Simulation summary

According to r2SCAN+rVV10, Ba-substituted Pbca Hf₀.₂₅Zr₀.₇₅O₂ (antipolar orthorhombic), Ba/(all cations) = 6.25%, compensating O vacancy site fraction = 3.12% (stress-free, Zr₂₃Hf₇Ba₂O₆₂ SQS supercell, one configuration) has a CN_eff(O) of 3.2 and an average bond length of O of 2.137 angstrom.
At the PBEsol level, Bi on Au's site at the 1/2⟨110⟩ 60° dislocation in Au [Fm-3m] (Burgers vector 1/2⟨110⟩, line along ⟨110⟩, glide plane (111), one defect per 8.7 Å of line) shows a nearest-neighbor distance of Bi at the dislocation core of 2.90 angstrom, a Löwdin Q(Bi), core site of -0.34 e, a distance of the lowest-energy site from the dislocation core centre of 5.2 angstrom and an excess Voronoi volume of its most stable site in the clean dislocation core of 4.1 %.
According to RPBE on r2SCAN geometries, Cd diffusion by exchange with a vacancy in CuAl₂ [No. 140] (substituting for Al, as a complex with a vacant Al site) (remark: the same calculation in r2SCAN missed its lab check; an upper bound) has an extrinsic diffusion activation energy (fixed vacancy concentration) of 0.44 eV.
At the LAK on r2SCAN geometries level, InSb (space group F-43m) doped with 9.0×10²⁰ cm⁻³ Bi occupying 6.25% of the Sb sublattice (periodically repeated neutral impurity, at the pure host's r2SCAN+rVV10 lattice constants, SOC not included) (remark: not checked against measurements) shows a free-carrier-to-dopant ratio n_free/N_dop (carriers in host bands) of 0.00.
According to r²SCAN, an O atom (bonded to 2 Ga and 1 Zn; to 1 Ga and 2 Zn without the defect; 3.13 Å from the defect) at interstitial H (charge -1; as H on metal; nearest metals Ga at 1.6 Å, In at 2.2 Å, Zn at 2.6 Å, Zn at 2.7 Å and Ga at 3.6 Å) in amorphous In-Ga-Zn oxide (In:Ga:Zn = 1:1:2) (remark: such values missed their lab check; a learned potential made the glass; usually not the lowest form at this charge; includes a lasting rearrangement of the glass) has a nuclear quadrupole coupling constant C_Q of ¹⁷O of 5.56 MHz and an asymmetry parameter η of the electric field gradient tensor of 0.52.
According to r2SCAN on HSE06 geometries, Hg_Al in wurtzite AlN (charge +1, spin 1, about Cs symmetry, nucleus: Hg with 4 N at 2.11 to 2.26 Å, part of the defect, 2.26 Å from the atom with the most spin) has a site spin magnetisation (Voronoi-cell integration) of 0.183 electrons.
According to r2SCAN+rVV10, MgCp2 adsorbed on hydroxylated hexagonal La2O3(0001), with 10.0 OH per nm² (intact molecule, surface coverage 0.83 nm^-2) (remark: not checked against measurements; partly dissociated, with a bond stretched by over 18%; one of several forms of this termination; the surface is metastable, as it has a lower form; a bond of the surface opens) has an adsorbate binding energy Eb (more negative = stronger binding) of -1.69 eV.
At the transition-state theory on HSE06-D3(BJ)//r2SCAN+rVV10 with a ωB97M-V cluster correction level, the reaction O-SiH(NMe2)2* + H2O → O-Si(NMe2)2(OH)* + H2 (co-reactant's ligand exchange; following O-H* + SiH(NMe2)3 → O-SiH(NMe2)2* + HNMe2; the grafted Si is bonded to one O of the surface) on α-cristobalite SiO₂(101) slab with 4.9 single Si–OH groups per square nanometer of surface (slab area 1.63 nm² per cell) (remark: r2SCAN+rVV10 missed its lab check on barriers; a higher saddle may lie on the way) shows a log10 of the reaction rate per free site (s⁻¹) from the gas phase at 1 Torr and 100 °C of -14.8, a log10 of the reaction rate per free site (s⁻¹) from the gas phase at 1 Torr and 200 °C of -11.4, a log10 of the reaction rate per free site (s⁻¹) from the gas phase at 1 Torr and 300 °C of -9.2, a log10 of the reaction rate per free site (s⁻¹) from the gas phase at 1 Torr and 400 °C of -7.6, a log10(k/s⁻¹) from the adsorbed state at 100 °C of -12.4 and a log10(k/s⁻¹) from the adsorbed state at 200 °C of -7.3.
At the HSE06 level, the V_Ca-Mg_Ca associate in CaF₂ [No. 225] (at the lowest point of the migration energy curve) (remark: not checked against measurements) shows a trace of the relaxation volume tensor for q = -2, EF at the VBM of 11.4 Å³ and a relaxation volume at charge -2, Fermi level at the bottom of the conduction band of -13.0 Å³.
At the r2SCAN on HSE06 geometries level, the F_O-Ca_Y associate in cubic Y₂O₃ (charge +1, spin 1/2, on the Y site with 6 O at a mean 2.28 Å, about C1 symmetry, nucleus: O with 3 Y at 2.31 to 2.55 Å and 1 Ca at 2.48 Å, with the most spin) shows a ¹⁷O nuclear quadrupole coupling e²Qq/h of -11.8 MHz and a site spin magnetisation (Voronoi-cell integration) of 0.638 electrons.
According to rev-vdW-DF2 with HSE06 band edges, Pd_Sr in cubic SrTiO₃ (Δμi = 0 for all elements, relative to the elemental phases) (remark: not checked against measurements) has a defect formation energy E^f for a mid-gap Fermi level of 7.52 eV and a thermodynamically stable charge state at EF = E_VBM + Eg/2 of 0.00 e.
According to HSE06, the Si_C-N_C associate in 4H-SiC [No. 186] (4H polytype, charge 0, spin 1/2, on the hexagonal site of C and the quasi-cubic site of C, about Cs symmetry, nucleus: N with 4 Si at 1.88 to 1.91 Å, part of the defect, 1.91 Å from the atom with the most spin) (remark: this charge is never the stable one) has a nitrogen-14 hyperfine interaction tensor eigenvalue closest to zero of 86.0 MHz, a nitrogen-14 hyperfine interaction tensor eigenvalue with the middle absolute value of 86.5 MHz, a ¹⁴N HFC tensor principal value of greatest magnitude of 88.7 MHz and a core contribution to A_iso(¹⁴N) of 1.20 MHz.
According to HSE06, the S_Si-Bi_Si associate in diamond cubic Si [No. 227] (charge 0, spin 1/2, about Cs symmetry, nucleus: S with 3 Si at 2.30 to 2.33 Å, part of the defect, 2.33 Å from the atom with the most spin) (remark: probably depends on the cell's size) has an e²Qq/h of ³³S of 27.2 MHz, a ηQ of 0.01, a site spin magnetisation (Voronoi-cell integration) of 0.035 electrons, a s-projected spin magnetization within the atom's PAW sphere of 0.027 electrons, a site-projected net spin of p character (PAW sphere) of -0.002 electrons and a d-orbital spin population in the atom's PAW sphere of 0.003 electrons.
At the LDA on PBEsol geometries level, a-Co₃₅Ti₆₅ (melt-quenched, collinear ferromagnetic initialisation) (remark: a learned potential made the glass) shows a mean on-site moment magnitude of 0.00 μ_B and a peak magnitude of the atomic magnetic moments of 0.00 μ_B.
At the HSE06-D3(BJ)//r2SCAN+rVV10 level, the etch step (*Ge)2(*SiH)Ge• + XeF2(g) → (*Ge)2(*SiH)GeF + XeF(g) (the dangling bond taking F from XeF2) on Si0.5Ge0.5(100)-(2×1), with one H on each dimer atom (1.22 nm² cell) (remark: not checked against measurements; one random arrangement of the alloy; other bonds change too) shows a reaction energy ΔEr (free reactants to adsorbed products, desorption excluded) of -5.50 eV.
At the level of a mean-field microkinetic model on RPBE//rev-vdW-DF2 (worse than guessing on published processes), thermal ALD of tungsten films on W(110) from WCl₆, with CH₃OH as the second reactant (doses: 10 Pa for 2 s then 100 Pa for 10 s, with 5 s purges) (remark: this model missed its lab check; saturation is unsure, as dense layers rebuild the surface; etching, with solid C favoured; that may be false, as this functional puts deposition too far uphill; not yet steady; etching may be this functional's error) shows a net W loading per cycle at T = 400 °C of -0.25 atoms/nm².
According to LAK on r2SCAN geometries, an O atom (bonded to 2 In and 1 Ga; to 3 In and 1 Ga without the defect; 2.20 Å from the defect) at an O vacancy (charge +2; the missing O was bonded to 1 In and 2 Ga; nearest metals Ga at 2.4 Å, In at 2.5 Å, Ga at 2.5 Å, In at 3.1 Å and Ga at 3.6 Å) in indium gallium oxide (amorphous, 1 In per 2 Ga) (remark: such values missed their lab check; a learned potential made the glass; includes a lasting rearrangement of the glass) has a nuclear quadrupole coupling constant C_Q of ¹⁷O of 5.18 MHz.
According to HSE06, Mn_Ga in ZnInGaO₄ [No. 160] (ordered configuration, charge state 0, spin S = 4/2) has an interatomic separation r(Mn-O) for the 2 O atoms closest to Mn of 1.91 angstrom, a radial force constant kr between Mn and each of its 2 nearest O neighbours of 7.4 eV/Å², a manganese–oxygen separation for the 3rd to 5th closest neighbouring oxygen atoms of 1.97 angstrom and a Mn–O bond-stretching force constant k (3rd–5th closest O atoms) of 4.5 eV/Å².
At the rev-vdW-DF2 level, substitutional Mg at a top-layer Co site of the Co/Si-terminated CoSi₂(110) surface (Mg does not stay on-site when relaxed) (remark: this method missed its lab check on pure metals) shows an E_f(Mg_Co) vs. solid Mg and FM bulk Co of 0.52 eV and an energy of the impurity at this site relative to the same kind of site 3.8 Å deep (negative means more stable here) of -2.66 eV.
At the G0W0@ωB97X-D3(BJ)//ωB97X-D3(BJ) level, gaseous RuF3(NH2) (name: amidotrifluororuthenium) (remark: not checked against measurements; a ground state's spin is unsure) shows a binding energy of occupied level 1 counted down from the HOMO, degenerate levels counted once of 11.0 eV, a binding energy of occupied level 2 counted down from the HOMO, degenerate levels counted once of 11.2 eV, a binding energy of occupied level 3 counted down from the HOMO, degenerate levels counted once of 11.8 eV, a binding energy of occupied level 4 counted down from the HOMO, degenerate levels counted once of 12.3 eV, a binding energy of occupied level 5 counted down from the HOMO, degenerate levels counted once of 12.5 eV and a binding energy of occupied level 6 counted down from the HOMO, degenerate levels counted once of 12.9 eV.
According to r2SCAN+rVV10, the band of the bend of CH bonded to two C and two Ru (mixed with the bend of CH bonded to two C and Ru; C-C stretch of CH bonded to two C and Ru; the 2nd highest in wavenumber of 3 such; one mode per cell) at the reacting site after the step RuCp2 → C10H9Ru* + H* (RuCp2 dissociates at a C-H bond of a ring) on adsorbate-free Ru(0001) (supercell cross-section 1.0 nm²) (remark: the product may have lower forms) has an assigned motion's contribution to the vibrational band of 34 %.
At the r²SCAN level, an O atom (bonded to 3 Ga; 2.93 Å from the defect) at interstitial H (charge -1; as H on metal; nearest metals Ga at 1.5 Å, In at 2.5 Å, Ga at 2.8 Å, Ga at 2.9 Å and Ga at 3.2 Å) in indium gallium oxide (amorphous, 1 In per 5 Ga) (remark: such values missed their lab check; a learned potential made the glass; usually not the lowest form at this charge) shows a nuclear quadrupole coupling constant C_Q of ¹⁷O of 4.16 MHz and an asymmetry parameter η of the electric field gradient tensor of 0.72.
At the LC-ωPBE-D3(BJ)/SMD//B3LYP-D4 level, the aqueous cleavage of the Zr-N bond of ZrF3-NHZr(OH)3 (a cluster model of the oxidised surface of a nitride of Zr) by HF with H3O⁺ (3 further explicit waters, etchant at 1 mol/L, its parts already together, a path on which the metal first binds the new group) (remark: this method missed its lab check; the change with temperature is unreliable; the metal has fewer neighbors than in many solids, so may react far more easily than its film; the metal may hold too few waters; ωB97M-V's barriers on metals are below measured ones; forms with a further bridge, which can be much lower, were left out) shows a log10(k_Eyring/s⁻¹) per bond at 80 °C with 1 mol/L pre-associated etchant of 5.0.
According to r2SCAN+rVV10 on r2SCAN geometries, one impact of a neutral 25 eV Cl atom on β-Si₃N₄(0001), bare and reconstructed (incident along the normal, aimed at a point 0.1 Å from the highest Si atom, on a line that passes 0.10 Å from Si 0.6 Å below the top and 1.66 Å from N at the top, slab at 0 K, at the moment of the greatest force on the projectile) (remark: not checked against measurements; one trajectory, not a mean) has a relative potential energy (reference: substrate at rest, projectile far from the surface) of 13.79 eV.